First-principles data

Compound	Space group	Case	Functional	Gap between the layers (at 12.5% tensile strain) [Å]	Gap between the layers (at 15% tensile strain) [Å]	Gap between the layers (at 17.5% tensile strain) [Å]	Gap between the layers (at 18.8% tensile strain) [Å]	Gap between the layers (at 19.4% tensile strain) [Å]	Gap between the layers (at 20% tensile strain) [Å]
C	P6$_{3}$/mmc, no. 194	graphitic structure, in tension along [2-1-10], other stresses relaxed	r2SCAN+rVV10	3.365	3.330	3.320	3.310	3.301	3.312